- bond-breaking step HCOOH* → COOH* + H* on fluorine-precovered molybdenum (110), 7.1 F nm⁻², in-plane cell area 1.12 nm²: harmonic transition-state theory on rev-vdW-DF2 (remark: this method missed its lab check on clean surfaces' barriers; the barrier may be too high, as the path starts above the reactants' lowest state; the layer rearranges into a higher form than its reference, and a lower one may exist; any barrier to entering the layer is left out) log10(reaction probability per collision from the gas) at 300 °C, site blocking by the layer ignored 0.0
- reaction Ru(C6H6)(chd)* → Ru(cyclo[CCHCHCHCHCH])(chd)* + H* on Ru(0001) precovered with 7.5 H per nm², 1.59 nm² cell, chd: 1,3-cyclohexadiene: harmonic transition-state theory on optB88-vdW//rev-vdW-DF2 (remark: the same calculation in rev-vdW-DF2 missed its lab check on clean surfaces' barriers; any barrier to entering the layer is left out; may be too fast, as any rise to the separated fragments isn't counted) log10(reaction probability per collision from the gas) at 300 °C, site blocking by the layer ignored 0.0